Relaxed structures from a DFT study of an O vacancy near the interface of Si2N2O on Si(001)

They can include metastable forms and reference structures, such as a clean host or a free molecule. Learned potentials proposed many of the starting structures, and made any amorphous part.

A periodic cell (H8N50O24Si161), relaxed in r2SCAN:
243
Lattice="11.5491 0 0 0 11.5491 0 -0.0578 0.2343 28.0609" pbc="T T T"
N 11.439 0.188 0.146
O 7.286 7.521 0.063
N 3.48 3.19 0.394
Si 10.348 7.803 0.723
Si 6.658 11.473 0.687
Si 9.469 4.09 0.809
Si 5.089 3.647 0.907
Si 1.212 7.619 0.861
Si 5.841 7.631 0.86
Si 1.465 0.113 1.005
Si 9.826 0.071 0.985
Si 2.087 3.927 1.204
Si 5.888 1.799 2.104
Si 9.617 6.025 2.132
Si 1.89 9.602 2.072
Si 5.996 9.634 2.1
Si 9.615 2.087 2.197
Si 5.581 5.688 2.167
Si 9.822 9.598 2.196
Si 1.706 1.97 2.448
Si 1.9 5.922 2.362
Si 3.917 9.726 3.371
Si 3.863 1.899 3.492
Si 7.64 5.832 3.457
Si 7.848 9.612 3.538
Si 7.711 2.004 3.563
Si 11.462 5.749 3.609
Si 0.087 9.671 3.629
Si 3.822 5.905 3.672
Si 11.387 2.01 3.761
Si 3.861 3.87 4.868
Si 7.703 3.942 4.885
Si -0.005 7.72 4.941
Si 7.691 7.718 4.915
Si 3.888 7.872 4.909
Si 3.851 11.569 4.879
Si 7.738 11.58 4.877
Si 11.534 11.578 5.005
Si 11.507 3.922 5.053
Si 5.792 0.056 6.232
Si 5.774 3.93 6.24
Si 1.947 0.065 6.289
Si 1.956 3.884 6.271
Si 9.568 3.924 6.333
Si 9.612 7.729 6.305
Si 1.944 7.775 6.272
Si 5.784 7.803 6.301
Si 9.601 11.578 6.325
Si 1.947 1.989 7.647
Si 5.783 2.002 7.596
Si 1.965 5.82 7.61
Si 5.761 5.837 7.63
Si 9.599 1.983 7.654
Si 9.604 5.825 7.692
Si 1.921 9.694 7.65
Si 5.78 9.729 7.655
Si 9.591 9.665 7.68
Si -0.001 2.002 8.984
Si 3.87 2.025 8.986
Si 7.676 2.005 9.002
Si 0.033 5.801 8.977
Si 3.847 5.82 9.009
Si 7.668 5.829 9.026
Si -0.002 9.693 9.011
Si 3.849 9.724 9.015
Si 7.674 9.722 9.047
Si 0.022 7.726 10.314
Si 3.845 7.761 10.324
Si 7.661 7.766 10.349
Si -0.002 0.099 10.353
Si 3.853 0.135 10.361
Si 7.676 0.123 10.397
Si 0.013 3.901 10.39
Si 3.838 3.908 10.41
Si 7.678 3.9 10.407
Si 9.628 7.739 11.627
Si 9.628 0.119 11.716
Si 1.926 0.179 11.714
Si 5.74 7.736 11.698
Si 1.934 7.772 11.686
Si 5.746 0.143 11.761
Si 1.911 3.91 11.807
Si 5.752 3.89 11.785
Si 9.63 3.903 11.756
Si 9.635 9.67 12.933
Si 1.916 9.76 12.945
Si 5.713 9.693 12.967
Si 5.766 5.828 13.104
Si 1.934 5.886 13.107
Si 9.587 5.872 13.051
Si 5.737 2.024 13.248
Si 9.671 1.994 13.171
Si 1.903 2.011 13.255
Si 7.678 9.563 14.193
Si 3.793 9.726 14.316
Si 0.004 9.856 14.266
Si 11.502 6.021 14.383
Si 7.749 1.958 14.522
Si 3.869 5.825 14.493
Si 7.691 5.788 14.466
Si 3.806 2.006 14.697
Si -0.02 2.064 14.685
Si 7.671 11.387 15.584
Si 3.794 7.836 15.693
Si 7.598 7.769 15.715
Si -0.021 8.036 15.658
Si 0.005 4.219 15.841
Si 7.834 3.902 15.908
Si 3.818 11.462 15.896
Si 11.443 11.52 15.938
Si 3.832 4.03 16.067
Si 9.546 8.26 16.89
Si 5.863 10.707 16.891
Si 1.873 7.919 17.047
Si 5.656 8.193 17.049
Si 5.909 3.678 17.23
Si 1.844 11.117 17.229
Si 9.365 11.15 17.167
Si 9.747 4.447 17.328
Si 1.824 4.682 17.282
O 9.259 1.026 18.025
N 1.714 6.356 17.975
N 1.925 9.481 17.987
N 9.091 9.622 18.052
N 6.072 2.2 18.279
H 10.071 3.392 18.316
O 1.535 3.52 18.432
Si 9.76 6.627 18.441
O 5.318 7.273 18.415
N 1.939 0.65 18.591
N 6.31 4.697 18.638
Si 6.151 0.499 18.733
N 8.263 7.194 19.105
Si 1.725 2.206 19.345
Si 5.506 5.993 19.413
Si 8.813 1.452 19.512
Si 6.614 3.267 19.526
Si 8.287 8.892 19.48
Si 1.125 6.648 19.598
N 11.032 7.139 19.584
N 4.843 11.218 19.592
Si 3.314 0.363 19.716
Si 1.678 9.52 19.697
N 7.471 0.474 19.919
H 7.922 6.705 19.927
N 3.353 2.066 19.955
N 8.207 3.009 20
N 4.116 5.15 20.004
O 6.796 9.399 19.962
O 0.103 9.734 20.052
N 2.117 7.963 20.324
O 10.067 1.135 20.489
N 1.34 5.374 20.647
Si 4.086 3.428 20.659
Si 10.85 8.466 20.692
N 2.536 10.684 20.671
N 0.734 2.509 20.802
O 6.265 6.509 20.815
Si 5.486 10.043 20.762
O 5.675 3.123 20.869
N 9.237 8.875 20.933
Si 2.971 5.501 21.205
N 4.705 8.622 21.459
Si 7.453 0.365 21.649
Si 10.817 2.087 21.563
Si 1.255 3.95 21.56
Si 8.392 3.27 21.712
O 10.007 3.513 21.766
N 2.958 3.89 21.823
Si 3.05 8.156 21.815
N 5.953 11.196 22.002
H 7.661 4.453 22.145
Si 5.91 7.487 22.087
O -0.028 8.171 22.148
Si 2.402 10.804 22.354
N 8.639 10.998 22.449
N 3.032 6.586 22.5
Si 8.687 9.313 22.493
N 8.008 1.79 22.553
N 7.166 8.503 22.731
O 1.075 11.523 22.876
N 2.508 9.251 23.01
O 3.559 11.701 22.976
N 10.724 1.491 23.2
N 0.68 4.302 23.154
Si 5.122 0.362 23.291
H 5.863 2.654 23.444
N 5.392 6.41 23.432
Si 9.15 0.743 23.466
N 5.036 2.074 23.478
Si 11.099 8.028 23.704
H 6.831 8.762 23.66
O 7.919 6.128 23.826
Si 3.813 6.009 23.949
N 10.519 6.465 23.894
N 9.755 9.102 23.896
Si 0.702 1.116 23.958
N 2.024 2.264 24.187
Si 11.184 4.985 24.248
Si 1.841 3.951 24.35
N 3.486 4.339 24.402
Si 3.763 2.597 24.476
Si 6.518 5.998 24.604
Si 2.083 9.266 24.676
Si 9.174 6.031 24.79
N 0.872 8.001 24.814
N 5.591 11.418 24.84
N 9.752 4.402 24.976
H 1.455 10.519 24.972
H 5.696 10.456 25.128
N 8.842 11.635 25.063
O 6.553 4.497 25.214
Si 9.286 9.97 25.338
O 0.321 0.561 25.434
N 3.251 6.748 25.386
N 0.938 5.057 25.584
Si 1.552 6.749 25.801
O 6.409 7.128 25.766
O 3.294 9.271 25.809
O 7.944 9.256 25.992
Si 5.527 1.011 26.116
N 4.08 1.988 26.072
N 6.983 2.006 26.199
O 8.917 6.803 26.181
H 10.389 9.862 26.298
Si 8.462 1.079 26.458
N 9.915 2.041 26.529
Si 9.676 3.714 26.519
Si 6.871 3.684 26.62
Si 7.667 7.776 26.584
Si 3.461 7.894 26.679
Si -0.05 1.385 26.788
N 1.227 2.598 26.913
Si 2.903 2.159 27.347
Si 0.789 4.217 27.348
N 8.297 4.105 27.439
N 1.911 7.421 27.359
O 5.657 4.196 27.508
O 5.574 11.657 27.468
N 10.717 4.411 27.673
O 4.622 8.016 27.756
N 8.271 0.288 28.014
O 2.624 0.663 27.963

A periodic cell (H8N50O24Si161, charge +1, net moment 1 μB), relaxed in HSE06:
243
Lattice="11.5491 0 0 0 11.5491 0 -0.0578 0.2343 28.0609" pbc="T T T"
N 11.436 0.19 0.137
O 7.311 7.579 0.062
N 3.488 3.181 0.397
Si 6.659 11.492 0.682
Si 9.482 4.047 0.801
Si 5.093 3.64 0.91
Si 1.305 7.608 0.86
Si 5.854 7.643 0.853
Si 1.458 0.124 0.994
Si 9.827 0.102 0.957
Si 10.441 7.771 1.028
Si 2.091 3.915 1.186
Si 5.888 1.799 2.114
Si 1.888 9.617 2.076
Si 5.983 9.648 2.09
Si 9.61 2.08 2.213
Si 5.579 5.692 2.157
Si 9.585 5.92 2.199
Si 9.786 9.677 2.239
Si 1.708 1.97 2.444
Si 1.907 5.897 2.371
Si 3.917 9.725 3.377
Si 3.861 1.896 3.49
Si 7.598 5.823 3.492
Si 7.702 2.002 3.575
Si 11.477 5.748 3.637
Si 7.806 9.615 3.56
Si 0.093 9.66 3.641
Si 3.831 5.911 3.676
Si 11.392 2.008 3.76
Si 3.857 3.867 4.863
Si 7.692 3.93 4.908
Si 7.683 7.717 4.931
Si 3.883 7.875 4.915
Si 3.841 11.57 4.88
Si 7.726 11.584 4.893
Si 11.538 7.719 4.962
Si 11.524 11.58 5.008
Si 11.5 3.911 5.068
Si 5.777 0.054 6.24
Si 1.939 0.06 6.291
Si 1.956 3.885 6.274
Si 5.759 3.927 6.251
Si 9.561 3.925 6.345
Si 9.603 7.729 6.319
Si 1.944 7.776 6.283
Si 5.774 7.803 6.313
Si 9.593 11.575 6.332
Si 1.936 1.988 7.648
Si 5.769 2 7.602
Si 1.96 5.818 7.616
Si 5.753 5.835 7.637
Si 9.593 1.981 7.661
Si 9.598 5.824 7.703
Si 1.914 9.695 7.657
Si 5.772 9.729 7.664
Si 9.585 9.666 7.689
Si -0.008 2.002 8.989
Si 3.858 2.022 8.989
Si 7.667 2.004 9.004
Si 0.029 5.8 8.982
Si 3.841 5.818 9.015
Si 7.661 5.827 9.032
Si -0.007 9.692 9.018
Si 3.841 9.725 9.021
Si 7.667 9.722 9.053
Si 0.018 7.726 10.318
Si 3.838 7.761 10.326
Si -0.008 0.099 10.357
Si 3.846 0.135 10.365
Si 7.669 0.124 10.399
Si 0.007 3.9 10.394
Si 3.828 3.906 10.413
Si 7.672 3.898 10.41
Si 7.655 7.766 10.352
Si 9.623 7.738 11.628
Si 9.622 0.12 11.717
Si 1.92 0.179 11.716
Si 5.733 7.738 11.698
Si 1.929 7.771 11.689
Si 5.739 0.146 11.762
Si 1.904 3.908 11.811
Si 5.744 3.889 11.785
Si 9.623 3.902 11.758
Si 9.631 9.67 12.932
Si 1.912 9.759 12.944
Si 5.708 9.695 12.967
Si 5.759 5.831 13.099
Si 1.928 5.885 13.108
Si 9.582 5.872 13.05
Si 5.731 2.024 13.248
Si 9.666 1.994 13.171
Si 1.897 2.009 13.256
Si 7.674 9.566 14.188
Si 3.789 9.724 14.315
Si 0.001 9.858 14.263
Si 11.496 6.021 14.382
Si 7.742 1.961 14.519
Si 3.865 5.825 14.49
Si 7.682 5.793 14.459
Si 3.8 2.003 14.695
Si -0.026 2.062 14.684
Si 7.665 11.389 15.581
Si 3.79 7.836 15.691
Si 7.595 7.775 15.708
Si -0.025 8.039 15.653
Si -0.001 4.217 15.838
Si 7.825 3.91 15.899
Si 3.814 11.458 15.893
Si 11.44 11.518 15.936
Si 3.829 4.027 16.059
Si 9.54 8.27 16.884
Si 5.859 10.701 16.888
Si 1.869 7.918 17.043
Si 5.656 8.191 17.042
Si 5.906 3.67 17.23
Si 1.844 11.112 17.23
Si 9.361 11.153 17.162
Si 9.734 4.458 17.312
Si 1.821 4.679 17.276
O 9.258 1.022 18.028
N 1.713 6.354 17.966
N 1.924 9.477 17.985
N 9.092 9.626 18.042
N 6.073 2.196 18.277
H 10.033 3.404 18.305
O 1.54 3.513 18.423
Si 9.761 6.636 18.428
O 5.326 7.262 18.401
N 1.948 0.645 18.592
N 6.303 4.686 18.635
Si 6.152 0.497 18.73
N 8.268 7.201 19.096
Si 1.729 2.204 19.341
Si 5.505 5.987 19.404
Si 8.809 1.453 19.51
Si 6.609 3.259 19.528
Si 8.294 8.897 19.468
Si 1.128 6.65 19.586
N 11.036 7.139 19.572
N 4.848 11.221 19.593
Si 3.318 0.362 19.712
Si 1.685 9.516 19.693
N 7.468 0.478 19.919
H 7.916 6.712 19.91
N 3.35 2.064 19.958
N 8.203 3.007 20.002
N 4.116 5.146 19.999
O 6.806 9.409 19.954
O 0.116 9.729 20.06
N 2.124 7.958 20.319
O 10.061 1.139 20.489
N 1.343 5.38 20.641
Si 4.083 3.432 20.651
Si 10.857 8.459 20.682
N 2.55 10.676 20.669
N 0.731 2.514 20.795
O 6.263 6.504 20.805
Si 5.498 10.048 20.757
O 5.668 3.122 20.869
N 9.247 8.878 20.921
Si 2.971 5.505 21.195
Si 1.252 3.954 21.547
N 4.717 8.625 21.454
Si 7.459 0.363 21.644
Si 10.817 2.088 21.556
Si 8.395 3.262 21.709
O 10.008 3.51 21.768
N 2.954 3.896 21.82
Si 3.064 8.16 21.8
N 5.961 11.195 22.004
Si 5.918 7.485 22.072
O -0.035 8.155 22.144
H 7.666 4.442 22.159
Si 2.414 10.801 22.349
N 8.642 10.994 22.446
N 3.056 6.59 22.489
Si 8.694 9.309 22.476
N 8.018 1.782 22.551
N 7.175 8.5 22.714
O 1.093 11.524 22.876
N 2.515 9.247 23.002
O 3.569 11.691 22.982
N 0.676 4.313 23.148
N 10.734 1.486 23.192
Si 5.13 0.357 23.293
H 5.857 2.658 23.411
N 5.413 6.408 23.431
Si 9.161 0.739 23.452
N 5.045 2.065 23.496
H 6.815 8.801 23.617
Si 11.11 8.038 23.7
Si 0.711 1.117 23.948
Si 3.83 6.005 23.931
O 7.945 6.163 23.881
N 10.536 6.482 23.939
N 9.761 9.105 23.888
N 2.026 2.272 24.187
Si 1.852 3.957 24.323
Si 11.19 4.992 24.253
N 3.495 4.341 24.392
Si 3.766 2.597 24.473
Si 6.529 5.991 24.608
Si 2.103 9.266 24.665
Si 9.198 6.065 24.845
N 0.885 8.01 24.814
N 5.593 11.416 24.845
N 9.762 4.428 25.001
H 1.48 10.521 24.971
H 5.656 10.456 25.144
N 8.857 11.636 25.059
O 6.572 4.495 25.223
Si 9.268 9.966 25.319
O 0.333 0.56 25.426
N 3.263 6.744 25.374
N 0.952 5.054 25.585
Si 1.569 6.748 25.777
O 6.398 7.095 25.794
O 3.315 9.264 25.798
O 7.913 9.259 25.957
Si 5.531 1.02 26.105
N 4.082 1.993 26.071
N 6.993 2.006 26.197
O 8.944 6.861 26.234
H 10.341 9.822 26.318
Si 8.467 1.078 26.445
N 9.922 2.039 26.526
Si 9.687 3.711 26.52
Si 6.884 3.678 26.621
Si 7.639 7.792 26.568
Si 3.481 7.889 26.659
Si -0.041 1.384 26.773
N 1.232 2.593 26.913
Si 2.907 2.155 27.342
Si 0.799 4.214 27.326
N 1.922 7.421 27.343
N 8.311 4.095 27.448
O 5.678 4.183 27.521
O 5.577 11.679 27.469
N 10.729 4.4 27.681
O 4.626 8.001 27.756
N 8.275 0.295 28.008
O 2.619 0.662 27.961

A periodic cell (H8N50O24Si161), relaxed in HSE06:
243
Lattice="11.5491 0 0 0 11.5491 0 -0.0578 0.2343 28.0609" pbc="T T T"
N 11.442 0.191 0.149
O 7.273 7.527 0.056
N 3.488 3.186 0.409
Si 10.333 7.807 0.715
Si 6.666 11.486 0.692
Si 9.484 4.086 0.815
Si 5.093 3.642 0.928
Si 1.202 7.617 0.859
Si 5.832 7.634 0.854
Si 1.464 0.116 1.007
Si 9.83 0.076 0.984
Si 2.094 3.927 1.204
Si 5.892 1.798 2.124
Si 9.621 6.027 2.136
Si 1.883 9.601 2.075
Si 5.994 9.639 2.097
Si 9.619 2.087 2.203
Si 5.58 5.694 2.174
Si 9.824 9.6 2.199
Si 1.708 1.973 2.448
Si 1.898 5.925 2.363
Si 3.915 9.727 3.37
Si 3.862 1.898 3.496
Si 7.641 5.833 3.459
Si 7.848 9.613 3.537
Si 7.717 2.006 3.574
Si 11.462 5.753 3.613
Si 0.087 9.672 3.634
Si 3.819 5.91 3.675
Si 11.39 2.012 3.765
Si 3.86 3.872 4.867
Si 7.704 3.946 4.89
Si -0.006 7.722 4.944
Si 7.691 7.72 4.915
Si 3.886 7.877 4.912
Si 3.848 11.568 4.882
Si 7.738 11.578 4.88
Si 11.535 11.58 5.007
Si 11.506 3.926 5.056
Si 5.79 0.057 6.232
Si 5.772 3.933 6.241
Si 1.945 0.066 6.292
Si 1.956 3.886 6.272
Si 9.568 3.928 6.337
Si 9.611 7.731 6.307
Si 1.943 7.779 6.275
Si 5.784 7.805 6.301
Si 9.601 11.579 6.327
Si 1.944 1.991 7.648
Si 5.78 2.004 7.595
Si 1.964 5.822 7.611
Si 5.759 5.839 7.63
Si 9.597 1.984 7.655
Si 9.603 5.828 7.695
Si 1.918 9.696 7.652
Si 5.778 9.73 7.656
Si 9.59 9.666 7.681
Si -0.003 2.004 8.985
Si 3.868 2.027 8.985
Si 7.673 2.006 9.002
Si 0.031 5.803 8.978
Si 3.846 5.822 9.009
Si 7.666 5.83 9.027
Si -0.004 9.694 9.013
Si 3.847 9.727 9.014
Si 7.672 9.723 9.047
Si 0.021 7.728 10.315
Si 3.842 7.764 10.322
Si 7.659 7.768 10.348
Si -0.005 0.101 10.353
Si 3.85 0.137 10.36
Si 7.673 0.125 10.396
Si 0.01 3.902 10.39
Si 3.834 3.91 10.409
Si 7.675 3.901 10.407
Si 9.626 7.74 11.626
Si 9.625 0.121 11.715
Si 1.924 0.18 11.712
Si 5.737 7.74 11.696
Si 1.932 7.773 11.686
Si 5.742 0.146 11.76
Si 1.908 3.91 11.807
Si 5.748 3.892 11.784
Si 9.627 3.904 11.755
Si 9.633 9.671 12.932
Si 1.914 9.761 12.943
Si 9.584 5.874 13.049
Si 5.709 9.697 12.966
Si 5.761 5.833 13.099
Si 1.93 5.887 13.106
Si 5.733 2.025 13.246
Si 9.668 1.995 13.17
Si 1.899 2.011 13.254
Si 7.675 9.568 14.189
Si 3.79 9.726 14.315
Si 0.003 9.858 14.263
Si 11.499 6.023 14.382
Si 7.743 1.961 14.519
Si 3.867 5.827 14.49
Si 7.684 5.794 14.459
Si 3.801 2.004 14.695
Si -0.024 2.062 14.684
Si 7.664 11.389 15.583
Si 3.788 7.837 15.693
Si 7.594 7.776 15.709
Si -0.025 8.04 15.656
Si 0 4.219 15.838
Si 7.824 3.91 15.899
Si 3.813 11.458 15.895
Si 11.44 11.518 15.938
Si 3.829 4.029 16.06
Si 9.538 8.27 16.887
Si 5.858 10.702 16.892
Si 1.867 7.918 17.048
Si 5.655 8.19 17.044
Si 5.905 3.67 17.233
Si 1.844 11.112 17.234
Si 9.36 11.151 17.164
Si 9.733 4.459 17.312
Si 1.82 4.68 17.279
O 9.257 1.019 18.03
N 1.711 6.354 17.97
N 1.922 9.477 17.989
N 9.089 9.625 18.045
N 6.072 2.195 18.278
H 10.033 3.405 18.304
O 1.54 3.51 18.422
Si 9.758 6.636 18.431
O 5.325 7.259 18.401
N 1.946 0.645 18.596
N 6.304 4.686 18.638
Si 6.15 0.496 18.737
N 8.265 7.201 19.098
Si 1.729 2.204 19.346
Si 5.504 5.986 19.409
Si 8.809 1.449 19.514
Si 6.61 3.258 19.529
Si 8.29 8.897 19.474
Si 1.125 6.647 19.592
N 11.032 7.136 19.574
N 4.846 11.22 19.599
Si 3.315 0.36 19.719
Si 1.681 9.515 19.699
N 7.467 0.475 19.922
H 7.913 6.713 19.914
N 3.351 2.063 19.959
N 8.205 3.004 19.999
N 4.115 5.144 20.001
O 6.801 9.407 19.96
O 0.11 9.725 20.059
N 2.12 7.957 20.321
O 10.064 1.136 20.487
N 1.343 5.374 20.642
Si 4.084 3.43 20.654
Si 10.851 8.457 20.687
N 2.544 10.675 20.673
N 0.732 2.512 20.797
O 6.258 6.508 20.808
Si 5.495 10.048 20.768
O 5.669 3.12 20.868
N 9.241 8.877 20.924
Si 2.97 5.502 21.199
N 4.71 8.626 21.458
Si 7.459 0.362 21.65
Si 10.818 2.083 21.561
Si 1.254 3.95 21.556
Si 8.396 3.259 21.708
O 10.009 3.506 21.762
N 2.956 3.892 21.82
Si 3.056 8.158 21.807
N 5.961 11.197 22.009
H 7.665 4.439 22.148
Si 5.91 7.485 22.083
O -0.04 8.149 22.143
Si 2.411 10.799 22.357
N 8.644 10.994 22.447
N 3.048 6.588 22.491
Si 8.69 9.308 22.485
N 8.018 1.782 22.551
N 7.17 8.496 22.722
O 1.095 11.533 22.878
N 2.504 9.244 23.006
O 3.572 11.685 22.981
N 10.733 1.483 23.195
N 0.679 4.305 23.152
Si 5.129 0.36 23.302
H 5.86 2.652 23.44
N 5.397 6.415 23.435
Si 9.159 0.737 23.461
N 5.038 2.069 23.494
H 6.837 8.755 23.649
Si 11.092 8.017 23.7
O 7.921 6.114 23.828
Si 3.817 6.011 23.945
N 10.515 6.457 23.908
N 9.755 9.098 23.887
Si 0.711 1.12 23.958
N 2.029 2.272 24.191
Si 1.847 3.957 24.339
Si 11.188 4.981 24.256
N 3.49 4.343 24.396
Si 3.765 2.6 24.484
Si 6.523 6.008 24.611
Si 2.073 9.253 24.67
Si 9.171 6.018 24.798
N 0.867 7.988 24.806
N 5.594 11.423 24.854
N 9.76 4.397 24.987
H 1.429 10.5 24.959
N 8.851 11.636 25.061
O 6.558 4.52 25.246
H 5.671 10.464 25.151
Si 9.295 9.97 25.33
O 0.336 0.567 25.434
N 3.246 6.75 25.38
N 0.944 5.048 25.584
Si 1.55 6.744 25.795
O 6.416 7.153 25.754
O 3.277 9.267 25.807
O 7.964 9.256 25.995
Si 5.535 1.028 26.118
N 4.084 1.999 26.08
N 6.995 2.014 26.198
O 8.906 6.789 26.186
H 10.406 9.859 26.281
Si 8.47 1.08 26.458
N 9.926 2.036 26.531
Si 9.687 3.708 26.528
Si 6.885 3.688 26.635
Si 7.674 7.781 26.585
Si 3.448 7.893 26.678
Si -0.039 1.384 26.79
N 1.236 2.595 26.919
Si 0.799 4.212 27.344
Si 2.908 2.16 27.358
N 1.9 7.415 27.354
N 8.314 4.096 27.453
O 5.678 4.18 27.538
O 5.581 11.685 27.476
N 10.73 4.402 27.679
O 4.607 8.008 27.756
N 8.276 0.298 28.017
O 2.625 0.666 27.971
